Computed values

1. tetragonal Heusler FeRh2Sn, (100) face, 8.2 Å thick film: PBEsol density of states within about 0.2 eV of the Fermi level 0.896 states/eV per atom, largest spin moment on one atom 3.213 μB
2. Mn3Ga2Al in Cmmm: PBEsol density of states within about 0.2 eV of the Fermi level 0.500 states/eV per atom, spin polarisation near the Fermi level -31.55 %, largest spin moment on one atom 2.436 μB
3. AgCu9 in P4/m, (101) face, 12.2 Å thick film: PBEsol (remark: doubtful) density of states within about 0.2 eV of the Fermi level 0.297 states/eV per atom
4. Mg2Ir2Al in Immm, (010) surface, 8.3 Å film: PBEsol density of states within about 0.2 eV of the Fermi level 0.903 states/eV per atom
5. RhSb, film with its surfaces parallel to the (001) planes, t ≈ 10 Å, outermost Sb atoms replaced with As: HISS (remark: doubtful) density of states within about 0.2 eV of the Fermi level 0.323 states/eV per atom
6. Ta8Zn, film with its surfaces parallel to the (110) planes, t ≈ 14 Å, outermost Ta atoms replaced with Ti: PBEsol density of states within about 0.2 eV of the Fermi level 1.310 states/eV per atom, spin polarisation near the Fermi level -3.86 %, largest spin moment on one atom 0.609 μB
7. rocksalt GaTe in Fm-3m, (001) face, 14.5 Å thick film: r2SCAN density of states within about 0.2 eV of the Fermi level 0.406 states/eV per atom
8. Mo2PtPd6 in C2/m: WC density of states within about 0.2 eV of the Fermi level 0.968 states/eV per atom
9. Y6MnSn2 in P-62m, (10-10) surface, 20.9 Å film: HSE06 density of states within about 0.2 eV of the Fermi level 0.458 states/eV per atom, spin polarisation near the Fermi level -70.02 %, largest spin moment on one atom 4.385 μB
10. SrPdNiZn in R3m, (11-20) face, 4.3 Å thick film: PBEsol density of states within about 0.2 eV of the Fermi level 0.626 states/eV per atom
11. Hf3CoGe2 in Pnma, (100) face, 5.3 Å thick film: PBEsol density of states within about 0.2 eV of the Fermi level 0.918 states/eV per atom
12. Sm2O2S in P-3m1, (10-11) surface, 5.9 Å film: PBEsol density of states within about 0.2 eV of the Fermi level 3.259 states/eV per atom, spin polarisation near the Fermi level 100 %, largest spin moment on one atom 4.978 μB
13. Sr2Ag in I4/mcm, (101) face, 15.8 Å thick film: v2-sregTM (remark: doubtful) density of states within about 0.2 eV of the Fermi level 0.824 states/eV per atom
14. La4Ir2Rh in C2/m: vdW-DF2 density of states within about 0.2 eV of the Fermi level 0.621 states/eV per atom
15. TaRhSi in Pnma, (100) face, 9.5 Å thick film: r2SCAN+D3(BJ) density of states within about 0.2 eV of the Fermi level 0.354 states/eV per atom
16. Ti2Ni2GeSi in Pmc21, (010) surface, 14.0 Å film: LDA density of states within about 0.2 eV of the Fermi level 0.698 states/eV per atom
17. Pd2CuIn in I4/mmm, (100) face, 4.1 Å thick film: r2SCAN (remark: doubtful) density of states within about 0.2 eV of the Fermi level 0.355 states/eV per atom
18. V5Al3 in I4/mmm, (100) face, 7.3 Å thick film: r2SCAN+D3(BJ)-ATM density of states within about 0.2 eV of the Fermi level 0.808 states/eV per atom
19. Y2BiTe in R-3m, (11-20) face, 8.7 Å thick film: AM05 density of states within about 0.2 eV of the Fermi level 0.569 states/eV per atom
20. Rb3O4F in I4/mmm: OFR2 density of states within about 0.2 eV of the Fermi level 1.448 states/eV per atom
21. MoPt2Si2Ge, (010) film, about 9 Å thick (on the ordered crystal's own axes): optB88-vdW density of states within about 0.2 eV of the Fermi level 0.526 states/eV per atom
22. Sc2TiAs3 in I4/mmm, (110) face, 10.6 Å thick film: MVS density of states within about 0.2 eV of the Fermi level 0.382 states/eV per atom
23. Ir5RhAl6 in Cmmm, (010) face, 6.3 Å thick film: HISS (remark: doubtful) density of states within about 0.2 eV of the Fermi level 0.312 states/eV per atom
24. LaRuZn, film with its surfaces parallel to the (10-10) planes, roughly 12 angstroms thick, using the ordered phase's crystallographic axes, outermost lanthanum atoms replaced by yttrium: r2SCAN density of states within about 0.2 eV of the Fermi level 0.625 states/eV per atom
25. FePdNi4 in C2/m, (110) face, 12.8 Å thick film: HSE06 density of states within about 0.2 eV of the Fermi level 0.274 states/eV per atom, spin polarisation near the Fermi level -27.08 %, largest spin moment on one atom 3.501 μB
26. Y2NiGe6 in Amm2: LDA density of states within about 0.2 eV of the Fermi level 0.268 states/eV per atom
27. ordered Hf0.5Ti0.5Ag in P4mm: mTASK density of states within about 0.2 eV of the Fermi level 0.490 states/eV per atom, mean Fermi velocity 4.489 10⁵ m/s
28. Mg2Ir3Zn3 in Amm2, (010) face, 11.8 Å thick film: r2SCAN density of states within about 0.2 eV of the Fermi level 0.459 states/eV per atom
29. LaPtAs in P-6m2, (11-20) surface, 10.8 Å film: r2SCAN density of states within about 0.2 eV of the Fermi level 0.311 states/eV per atom
30. Mn2Ga2Sn in P-3m1, (10-10) face, 3.8 Å thick film: r2SCAN density of states within about 0.2 eV of the Fermi level 0.488 states/eV per atom, spin polarisation near the Fermi level 14.32 %, largest spin moment on one atom 4.008 μB
31. Sc3Sb2Te, film with its surfaces parallel to the (010) planes, thickness ≈ 12 Å, indexed as {110} in the underlying cubic cell: r2SCAN density of states within about 0.2 eV of the Fermi level 0.631 states/eV per atom
32. YbPdZn, film with its surfaces parallel to the (001) planes, t ≈ 8 Å, outermost Yb atoms replaced with Y: r2SCAN density of states within about 0.2 eV of the Fermi level 0.455 states/eV per atom